First-principles data

Cd2SnPbP3Sb (P1) by DFT (PBEsol) => energy of mixing from Cd2Sn2P3Sb and Cd2Pb2P3Sb in the C2 structure 0.069 meV/atom